TPSS predicts that SrIn2Si2 (P4mm) (remark: doubtful) has a density of states N(E) averaged over approximately E_F ± 0.2 eV of 0.144 states/eV per atom.

vdW-DF gives HfTiPtSe6 (P3m1) (+4.5% biaxial strain in the (0001) plane) (remark: doubtful) a density of states N(E) averaged over approximately E_F ± 0.2 eV of 0.241 states/eV per atom.

PBE gives AgIn4AuSn4 (C2) (+2.4% biaxial strain in the (010) plane, other dimensions held) (remark: doubtful) a density of states N(E) averaged over approximately E_F ± 0.2 eV of 0.471 states/eV per atom.

PBEsol predicts that Cu6Ir3Pt (P-6m2) (+2.4% biaxial strain in the (0001) plane) has a density of states N(E) averaged over approximately E_F ± 0.2 eV of 1.005 states/eV per atom and an average in-plane stress (tensile positive) of 9.560 GPa.

r²SCAN predicts that Ti3Ru2Al3 (Pmm2) (+1.6% uniaxial strain along [100], other dimensions held) has a density of states N(E) averaged over approximately E_F ± 0.2 eV of 0.597 states/eV per atom, a DOS spin polarization near E_F of 1.46 % and a highest spin magnetic moment among all atomic sites of 0.856 μB.

PBE predicts that BaSrRu2O6 (Imm2) has a density of states N(E) averaged over approximately E_F ± 0.2 eV of 0.349 states/eV per atom, a DOS spin polarization near E_F of -43.65 % and a highest spin magnetic moment among all atomic sites of 1.030 μB.

r2SCAN+rVV10 predicts that Si4C3Ge (P-43m) (remark: doubtful) has a density of states N(E) averaged over approximately E_F ± 0.2 eV of 0.097 states/eV per atom.

PBEsol predicts that NiTi2 (Fm-3m) has a density of states N(E) averaged over approximately E_F ± 0.2 eV of 1.792 states/eV per atom, a mean Fermi speed of 2.181 10⁵ m/s, a Drude plasma energy ħω_p averaged over directions of 4.388 eV and a (ρλ)_avg over directions of 7.137 10⁻¹⁶ Ω m².